Computed values

Calculations on a Ta-on-Ru substitution (Ta_Ru) in Sr3CoRuO6 in R-3c, No. 167 (site fraction 1/4) with HSEsol yield a calculated widest DOS gap near the Fermi level E_F of 0.636 eV, a calculated energy gap between occupied and unoccupied states of 0.359 eV, a total magnetic moment per cell of 17 μB and a highest spin magnetic moment among all atomic sites of 2.703 μB.